At the rVV10 level, trigonal Cd2Al2S2Se3 in #164 (remark: without LO-TO splitting) shows a highest phonon wavenumber at q = 0 (without LO–TO splitting) of 534 1/cm.
At the rVV10 level, 1T-ZrTe2 in P-3m1 (+3% uniaxial strain along [11-20], other dimensions held) (remark: without LO-TO splitting) shows a highest phonon wavenumber at q = 0 (without LO–TO splitting) of 197 1/cm.
At the PBEsol level, trigonal PtAl5 in #164 (remark: without LO-TO splitting) shows a highest phonon wavenumber at q = 0 (without LO–TO splitting) of 355 1/cm.
According to PBEsol, rhombohedral CdZn3Ge2O8 in #166 (remark: without LO-TO splitting) has a highest phonon wavenumber at q = 0 (without LO–TO splitting) of 718 1/cm.
According to PBEsol, tetragonal SrAl2Te4 in #97 (biaxially strained by -0.75% in the (001) plane) (remark: without LO-TO splitting) has a highest phonon wavenumber at q = 0 (without LO–TO splitting) of 342 1/cm.
According to r²SCAN, trigonal Ga5Al3N6As2 in #156 (remark: without LO-TO splitting) has a highest phonon wavenumber at q = 0 (without LO–TO splitting) of 725 1/cm.
At the r²SCAN+D3(BJ) level, FrNa2AsO4 in I-42m (remark: without LO-TO splitting) shows a highest phonon wavenumber at q = 0 (without LO–TO splitting) of 794 1/cm.
According to r²SCAN, trigonal Pb2H2O2ClBr in #156 (remark: without LO-TO splitting) has a highest phonon wavenumber at q = 0 (without LO–TO splitting) of 3727 1/cm.
According to HSE12s, Ag2MgZnAs2 in P-4m2 (remark: without LO-TO splitting) has a highest phonon wavenumber at q = 0 (without LO–TO splitting) of 237 1/cm.
According to PBEsol, tetragonal LaNbS4 in #88 (remark: without LO-TO splitting) has a highest phonon wavenumber at q = 0 (without LO–TO splitting) of 416 1/cm.
At the PBEsol level, hexagonal MnAu5 in #189 (remark: without LO-TO splitting) shows a highest phonon wavenumber at q = 0 (without LO–TO splitting) of 171 1/cm.
According to vdW-DF3-opt2, cubic InSn in #221 (remark: without LO-TO splitting) has a highest phonon wavenumber at q = 0 (without LO–TO splitting) of 85 1/cm.